DFT results

orthorhombic Ca6SnZn5 (0 0 1) surface (Immm, orthorhombic), 7.7-Å-thick slab; LDA; theoretical band gap E_g: 0.00 eV
tetragonal Au8Rh (1 1 0) surface (I4/mmm, tetragonal), 12.1-Å-thick slab; HSE06 (remark: doubtful: it includes the strain energy of another functional's geometry); γ_surf: 0.98 J/m^2
tetragonal NiPtTiZn (1 0 0) surface (I-4m2, tetragonal), 3.8-Å-thick slab; HSE06; theoretical band gap E_g: 0.00 eV
Y5Ag2In (I4/mcm), Hg substituting for In, 1 in 4; r2SCAN; DOS within ~0.4 eV of E_F: 1.124 states/eV per atom
monoclinic Te4TiZr (P2/m, monoclinic), Ru at the Ti position (Ru_Ti), 1 out of 4; r2SCAN+rVV10+SOC; DOS within ~0.4 eV of E_F: 0.353 states/eV per atom
tetragonal Hf2InPt2Sb (I-42d, tetragonal); PBEsol; atomic volume: 21.0 Å³/atom
monoclinic Ag7Cu2 (C2/m, monoclinic); r2SCAN+SOC (remark: doubtful: it includes the strain energy of another functional's geometry); formation energy per atom: 0.05 eV atom⁻¹
AcGaF6 (R-3m), (11-20) surface, 7.1 Å film; HISS; ionisation energy: 11.70 eV
orthorhombic Ge5Sn3 (Fmm2, orthorhombic); PBEsol; DOS within ~0.4 eV of E_F: 0.100 states/eV per atom
trigonal PbSeTeZn (P3m1, trigonal), sheet, 1L; SOGGA; hole conductivity effective mass (directional harmonic mean): 0.175 mₑ
BeCd2SeTe2 (Imm2), (100) surface, 8.4 Å film; PBEsol; theoretical band gap E_g: 1.47 eV
trigonal PtSeTe (P-3m1, trigonal), neutral antisite Te on the Pt sublattice (Te_Pt) (next to 3 Se and 3 Te), 36 atoms/cell; r2SCAN+D3(BJ); DOS within ~0.4 eV of E_F: 0.329 states/eV per atom